DFT results

formula  case  functional  remark  result
fluorinated anatase TiO2(101), with 5.2 terminal F and 5.2 bridging F per nm²  surface Ti atom (bonded to 4 O and F, and to I of the adsorbate; 1.7 Å below the adsorbate-free surface's top heavy atom) beside reacted SiH2I2 (split into FH2ISi (with F from the slab, with no bond to the surface) and I (on Ti)), coverage 0.86 per nm²  r2SCAN+rVV10  other products may be lower  shortest Ti-O bond distance 1.93 Å; longest Ti–O bond length 2.08 Å; interatomic distance between bonded Ti and F atoms 2.00 Å; Ti–I(ads) bond length 2.58 Å
bare Mo(110)  Ti atom (bonded to 4 O) of intact adsorbed Ti(OiPr)4, coverage 0.65 per nm²  r2SCAN+rVV10  -  shortest Ti-O bond distance 1.82 Å; longest Ti–O bond length 2.02 Å; vertical distance above the highest heavy atom of the adsorbate-free surface 2.5 Å